compound & symmetry & case & functional & computed direct band gap [eV] \\
\hline
ordered In$_{0.6}$Al$_{0.4}$P$_{0.2}$Sb$_{0.8}$ & Cm & +4.5% shear, axes [010] and [001] & DD-RSH-CAM & 0.734 \\
C$_6$F$_8$O$_4$ & P-1 & under uniaxial strain of -3% in the [100] direction & B3PW91 & 4.926 \\
CdGa$_2$S$_2$Se$_2$ & P1 & - & GW (G₀W₀@r²SCAN) & 3.052 \\
C$_4$H$_5$N$_3$O$_2$ & P1 & under 8 GPa & sX-LDA & 2.435 \\
BaSe$_2$O & P-42$_1$m & - & HSE06 & 1.191 \\
KLi$_2$LaBi$_2$ & P-3m1 & - & GW (G₀W₀@HSE06) & 1.694 \\
C4H9N7 & P21/m & - & HSE06+D3(BJ) & 6.627 \\
Rb$_2$GeSb$_2$ & Ibam & in the Rb$_2$SnSb$_2$ lattice & BEEF-vdW & 0.510 \\
HgZn$_6$S$_7$ & R3m & - & TPSS & 1.101 \\
SrLaAgSe$_3$ & C2/m & (010) in-plane biaxial strain of +1.5% & HSEsol & 1.661 \\
PdPbS$_2$Te & C2/m & - & revM11 & 4.660 \\
In3B2As4Sb & Cm & - & evGW@r²SCAN & 0.529 \\